First-principles data

Al2PAs (space group R3m), (11-20) surface, 7.9 Å film | HSEsol | conduction band minimum below the vacuum level: 4.1 eV